Simulation summary

formula & space group & case & functional & result \\
\hline
ZrSe3 & P21/m & Sb on Se's site, site 2e at 0.61 0.25 0.83 & r2SCAN+rVV10 with HSE06 band edges & number of unpaired electrons in the +3 charge state 0.00; number of unpaired electrons in the +2 charge state 1; number of unpaired electrons in the +1 charge state 0.00; number of unpaired electrons in the 0 charge state 1; number of unpaired electrons in the -1 charge state 0.00 \\
filled skutterudite CeFe4P12 & Im-3, #204 & Se on the P site & r2SCAN with HSE06 band edges & number of unpaired electrons in the +1 charge state 0.00; number of unpaired electrons in the 0 charge state 1 \\